Computed values

optB86b-vdW on r2SCAN geometries gives dissolved Ni in cubic ZrC (Fm-3m) (element-rich limits at μ_i = μ_i(pure element) or where a vacancy formation energy reaches zero, other compounds neglected) (remark: not checked against measurements) an equilibrium activation energy of diffusion as an interstitial, from its most stable site (Zr-rich) of 3.62 eV and an equilibrium activation energy of diffusion as an interstitial, from its most stable site (C-rich) of 2.43 eV.

harmonic transition-state theory on optB88-vdW//rev-vdW-DF2 gives the reaction Mo((CH3)3CN)2(N(CH3)2)2* → Mo((CH3)3CN)2(CH3NCH2)(N(CH3)2)* + H* on Mo(321) precovered with 1.8 (CH3)3CN per nm² (1.67 nm² cell) (remark: the same calculation in rev-vdW-DF2 missed its lab check on clean surfaces' barriers; it may split as it lands; may be too fast, as any rise to the separated fragments isn't counted) a log10 of the forward rate constant in s⁻¹ (200 °C) of 6.3, a log10 of the forward rate constant in s⁻¹ (300 °C) of 7.3 and a log10 of the forward rate constant in s⁻¹ (400 °C) of 8.0.

r2SCAN+rVV10//rev-vdW-DF2 predicts that the reaction Al(N(CH3)2)3* → Al(N(CH3)2)2* + N(CH3)2* on Al-terminated θ-CuAl2(001) precovered with 1.1 iPr-amd per nm² (1.83 nm² cell, iPr-amd: N,N'-diisopropylacetamidinate) (remark: the same calculation in rev-vdW-DF2 missed its lab check on clean surfaces' barriers; the surface itself rearranges) has an activation barrier from the adsorbed reactant of 1.26 eV.

HSE06 predicts that a Si dangling bond with three N back-bonds plus an added S atom near the interface between SiO2 and Si3N4 (z = 6.8 Å into amorphous Si3N4, with z = 0 at interface 1) (remark: one site in one model; the passivant also bonds to other atoms) has a net spin moment (charge state -3) of 0.00 μB, a length of the S atom's shortest bond, to Si (charge state -3) of 2.228 Å and an intrinsic atomic orbital (IAO) charge of the S atom (charge state -3) of -0.31 e.

RPBE//rev-vdW-DF2 gives the reaction HI* → H* + I* on Ni-terminated δ-Ni2Si(100) (axes b < a < c) precovered with 6.7 I per nm² (1.05 nm² cell) (remark: the barrier may be too high, as the path starts above the reactants' lowest state; the saddle is mainly another motion than the bond's breaking; the clean surface's value is doubtful) an energy of the transition state less that on the clean surface, both relative to the gas of 0.82 eV.

harmonic transition-state theory on optB88-vdW//rev-vdW-DF2 gives the reaction SiBr3N(CH3)2* → SiBr2N(CH3)2* + Br* on Mo/Si-terminated tetragonal MoSi2(110) (remark: the same calculation in rev-vdW-DF2 missed its lab check on barriers; an adsorbate has partly split; further bonds break past the saddle) a log10 of the forward rate constant in s⁻¹ (200 °C) of 9.2, a log10 of the forward rate constant in s⁻¹ (300 °C) of 9.5 and a log10 of the forward rate constant in s⁻¹ (400 °C) of 9.7.

RPBE//rev-vdW-DF2 predicts that an adlayer of TiCp on Si/Ti-terminated Ti5Si3(0001) (in-plane cell area 1.44 nm²) (remark: not checked against measurements) has a mean formation energy per adsorbate (2.1 per nm², against Ti(s), CH4(g) and H2(g)) of 4.42 eV and a mean formation energy per adsorbate (3.5 per nm², against Ti(s), CH4(g) and H2(g)) of 5.36 eV.

PBE0-D3(BJ) on r2SCAN+rVV10 geometries predicts that the reaction C=C + HBr → C(Br)-CH of one molecule with one C=C bond in hydrogenated amorphous carbon (a-C:H) with 36% H (modelled as C96H54) (at one 1.32 Å bond picked as typical, with the attacked C bonded to 3 C, and the double bond's other C to 3 C at angles of 116° and 126° to the bond) (remark: barely checked against measurements; the glass is a bond-switching model; probably about 0.2 eV too low, to judge by coupled cluster on molecules) has a transition-state energy (relative to the free gas and the empty glass) of 1.84 eV.

LAK on r2SCAN geometries predicts that an In atom (bonded to 5 O at 2.07 to 2.32 Å) in amorphous In2O3 (defect-free, quenched sample 5) (remark: such values missed their lab check, which had only other elements; a learned potential made the glass; the sign means little, as η is near 1) has a quadrupole coupling C_Q of ¹¹⁵In of 96 MHz.

optB86b-vdW predicts that a bilayer of H-WSeTe (Te-W-Se from the bottom) on H-WSeTe (Se-W-Te from the bottom) in AbA CbC stacking (stacking order: bottom → top, anions: uppercase) (remark: not checked against measurements; sensitive to the choice of valence shells) has an energy relative to AbA BaB stacking of 51.92 meV per unit cell and an interlayer spacing between the facing atomic planes of 3.762 Å.

rev-vdW-DF2 gives the reaction Ir(C2H4)2(acac)* → Ir(C2H4)2* + acac* on Ir(211) precovered with 2.2 Si per nm² (1.82 nm² cell, acac: acetylacetonate) (remark: this method missed its lab check on clean surfaces' barriers; the clean surface's value is doubtful; it binds differently on the clean surface) an energy of the transition state less that on the clean surface, both relative to the gas of 0.08 eV.

RPBE predicts that GB diffusion of H in bcc W (along the Σ5(310)[001] STGB) (remark: the same calculation in r2SCAN missed its lab check) has a segregation energy from its most stable site in bulk W (negative if bound) of -1.00 eV.

HSE06 on r2SCAN+rVV10 geometries predicts that an AbbA BccB Ga2SeTe homobilayer of GaSe-type layers, sequence Se-Ga-Ga-Te / Te-Ga-Ga-Se from the bottom up (stacking order: bottom → top, anions: uppercase) (remark: not checked against measurements) has a valence band maximum relative to the vacuum above (at 0.19 of the way from Γ to K) of -5.857 eV, a share of the valence band maximum on layer 1 from the bottom of 48 %, a share of the valence band maximum on layer 2 from the bottom of 52 %, a conduction band minimum relative to the vacuum above (at Γ) of -3.979 eV, a share of the conduction band minimum on layer 1 from the bottom of 53 % and a share of the conduction band minimum on layer 2 from the bottom of 47 %.

HSE06 on r2SCAN geometries gives an O atom (bonded to 3 In and 1 Ga; to 2 In and 1 Ga without the defect; 3.03 Å from the defect) at interstitial H (charge +1; as a hydroxyl; nearest metals Ga at 2.4 Å, In at 2.6 Å, In at 2.8 Å, In at 2.9 Å and Zn at 3.2 Å) in a-In–Ga–Zn–O with cation ratio In:Ga:Zn = 10:1:1 (remark: such values missed their lab check; a learned potential made the glass; includes a lasting rearrangement of the glass) a quadrupole coupling C_Q of ¹⁷O of 1.98 MHz.

PBEsol + non-self-consistent spin-orbit coupling on rescaled r2SCAN geometries predicts that a free-standing 0.52 nm thick (0001) film of trigonal Pt2Al3 (P-3m1) ([11-20] transport at 300 K, 5 atomic layers, two Al-terminated surfaces with an as-cut outer Al–Pt interlayer distance of 0.97 Å) (remark: not checked against measurements) has a ballistic conductance per width (Fermi level shifted by -0.2 eV) of 4.04 G₀/nm, a ballistic conductance per width (Fermi level shifted by -0.1 eV) of 4.97 G₀/nm, a ballistic conductance per width (Fermi level shifted by +0.1 eV) of 3.23 G₀/nm and a ballistic conductance per width (Fermi level shifted by +0.2 eV) of 2.63 G₀/nm.

PBEsol gives Si-site Ti at the Σ11 symmetric tilt grain boundary with (113) boundary plane and [1-10] tilt axis in fluorite NiSi2 (area per solute atom of 0.72 nm²) (remark: not checked against measurements) a segregation energy from a substitutional site in bulk NiSi2 (negative if bound) (most stable site) of -1.24 eV.

r2SCAN+rVV10 predicts that the band of the C-H stretch of CH bonded to three C (3 modes per cell) at the reacting site after the step C-H* + SiMe3(NMe2) → C-SiMe3* + HNMe2 on diamond(111), with one H on each top C atom (0.9 nm² cell) (remark: not checked against measurements; the product may have lower forms) has an infrared intensity (per cell, field normal to the surface) of 0.1 km/mol.

PBEsol gives zirconium at the Σ5 (310)[001] symmetric tilt grain boundary in fcc rhodium (area per solute atom of 0.91 nm²) (remark: the same calculation in r2SCAN missed its lab check) a segregation energy from a substitutional site in bulk Rh (negative if bound) (most stable site) of -1.01 eV.

PBEsol on HSE06 geometries gives the magnesium–zinc complex (MgGa–ZnGa) in zinc-blende GaP (Q = -1, S = 1/2, point group ~Cs) (remark: probably depends on the cell's size) a net spin on all the Ga atoms of 0.10 electrons, a net spin on all the Mg atoms of 0.03 electrons, a net spin on all the P atoms of 0.85 electrons and a net spin on all the Zn atoms of 0.03 electrons.

RPBE//rev-vdW-DF2 gives the reaction Co(tmeda)Cl2* → Co(CH3N(CH2)CH2CH2N(CH3)CH3)Cl2* + H* on Si-terminated CoSi2(111) precovered with 8.1 Cl per nm² (1.49 nm² cell, tmeda: tetramethylethylenediamine) (remark: the barrier may be far too high, as the path may not begin at the reactant's lowest pose; the surface itself rearranges) an energy of the transition state relative to the gas-phase reactant of 3.39 eV.

r²SCAN predicts that a free-standing 1.86 nm thick (110) film of CoSi (P213) (36 atomic layers, both faces Si-terminated and cut 0.58 Å above the next Co/Si layer, 300 K, current along [001]) (remark: not checked against measurements; magnetic here, unlike the bulk, perhaps spuriously; functionals differ widely on its moments) has a ballistic conductance per width of 3.26 G₀/nm, a ballistic conductance per cross-sectional area of 0.136 ×10¹⁵ S/m², a ratio to the bulk's ballistic conductance per area of 2.07, a ratio to the bulk's conductivity (at the same constant relaxation time) of 2.51 and a share of the ballistic conductance in the majority spin channel of 56 %.

harmonic transition-state theory on r2SCAN+rVV10//rev-vdW-DF2 gives the reaction acac* + CH3CH2OH* → Hacac* + CH3CH2O* on Cu(111) (Hacac: acetylacetone (enol), acac: acetylacetonate) (remark: the same calculation in rev-vdW-DF2 missed its lab check on barriers) a log10 of the backward rate constant in s⁻¹ (300 °C, per site at unit coverages) of 10.3.

HSE06 (partly with r2SCAN force constants) + T-matrix and Boltzmann transport gives Ge on Zr's site in monoclinic ZrO2 (P21/c) (neutral, 1e20 defects/cm³, averaged over directions) (remark: the same calculation in r2SCAN missed its lab check; the host's anharmonic force constants fit less well than usual) a lattice thermal conductivity at 300 K (with only the defect's mass change) of 10.6 W/(m K) and a lattice thermal conductivity at 300 K (with only the defect's force-constant change) of 9.10 W/(m K).

harmonic transition-state theory on optB88-vdW//rev-vdW-DF2 gives WF6* → WF5* + F* on H-precovered, Si-terminated tetragonal WSi2(112) (7.2 H/nm²) (in-plane cell area 1.24 nm²) (remark: the same calculation in rev-vdW-DF2 missed its lab check on clean surfaces' barriers; the layer rearranges into a higher form than its reference, and a lower one may exist; any barrier to entering the layer is left out; only an estimate, as no saddle converged; may be too fast, as any rise to the separated fragments isn't counted) a log10 of the reaction probability per collision from the gas (300 °C, if the layer doesn't block it) of -1.0.

HISS gives an O vacancy near the o-Hf0.5Zr0.5O2(100)/a-Al2O3 interface (0.1 Å into the orthorhombic Hf0.5Zr0.5O2 from interface 2, total charge +1, reaction: H in the O vacancy → the vacancy + H on a nearby anion) (remark: one path at one site in one model; the reactants have a lower arrangement; the products have a lower arrangement; not checked against measurements) a reaction energy (final less initial state) of 2.63 eV.

optB88-vdW//rev-vdW-DF2 predicts that the Cl-transfer step from adsorbed SiCl3CH3 to the Co(0001) surface, SiCl3CH3* → SiCl2CH3* + Cl* (remark: not checked against measurements) has a reaction energy (each species adsorbed separately) of -1.41 eV.

HSE06-D3(BJ)//r2SCAN+rVV10 gives the etch step *AlF + *O + HF(g) + H2O(g) → *AlF-F + *O-H + H2O(g) (HF splitting its H-F bond over AlF and O, with H2O as the proton's relay) on amorphous Al2O3 with 7.2 × 10¹⁴ F atoms/cm² (site of one Al bound at the start to F at 1.78 Å plus O at 1.80, 1.88, 1.88 and 1.88 Å, in a 1.11 nm² cell) (remark: one patch of a glass that a learned potential made; one site of one small amorphous model; the saddle covers only a later part of the step; the surface is metastable, as it has a lower form) a calculated gap of the thin slab with its surface states (at the transition state) of 5.68 eV.

HSE06 predicts that phosphorus on the silicon site near the Si4O5N2/silicon(001) interface (1.6 Å from interface 2 in a-Si4O5N2, coordinated by 1 N and 3 O) (remark: one site in one model; one charge is only metastable; includes a wider rearrangement of the stack; this method missed its lab check; includes rebonding) has a vertical level above valence band of Si (charge 0 to +1) of 0.31 eV, a relaxation energy after the vertical transition (charge 0 to +1) of 1.18 eV and a mass-weighted displacement ΔQ between the charge states (+1/0) of 14.2 amu^½ Å.

HSE06 on r2SCAN geometries predicts that an O atom (bonded to 2 In and 2 Zn; 3.60 Å from the defect) at an O vacancy (charge +2; the missing O was bonded to 3 In and 1 Zn; nearest metals In at 2.3 Å, In at 2.5 Å, In at 2.6 Å, In at 2.8 Å and Zn at 2.9 Å) in amorphous In-Zn oxide (In:Zn = 2:1) (remark: such values missed their lab check; a learned potential made the glass; includes a lasting rearrangement of the glass) has a quadrupole coupling C_Q of ¹⁷O of -2.49 MHz.

HSE06 ΔSCF on r2SCAN geometries gives the gallium–silicon complex (GaAs–SiAs) in zinc-blende GaAs (F-43m) (charge -1, atom: Si with 4 Ga at 2.38 to 2.45 Å, part of the defect) (remark: such values missed their lab check; one k-point can split like atoms by about 0.3 eV; the frozen core may make Si's shifts 10 to 20% too large) a core-level Si 2p binding-energy shift (relative to Si on Ga's site at charge +1) of -2.68 eV.

binary-encounter-Bethe (BEB) theory on G0W0 levels//ωB97X-D3(BJ) predicts that gaseous OsMe (name: methylosmium) (remark: not checked against measurements) has a peak total electron-impact ionization cross section of 11.3 Å² and an electron energy at the peak of the ionization cross section of 62 eV.

DLPNO-CCSD(T)/CBS//B3LYP-D4 plus ωB97M-V/SMD solvation predicts that Si(OSiH3)F2–OSiH3 + H2O (aqueous Si–O cleavage, SiO2 cluster model) (1 further explicit water, in pure water, associative path) (remark: this method missed its lab check; the change with temperature is unreliable) has a log10 of the Eyring rate per bond in s⁻¹ (80 °C, in pure water) of -1.1 and a log10 of the Eyring rate per bond in s⁻¹ (160 °C, in pure water) of -0.2.